DFT results

Formula & Space group & Case & Functional & Computed maximum gap around the Fermi energy [eV] & Computed E_LUMO − E_HOMO [eV] \\
\hline
Ga2CuAgSe4 & I-4 & neutral vacant Ag site (Va_Ag), 32-site supercell & DFT (PBE) & 0.385 & 0.000 \\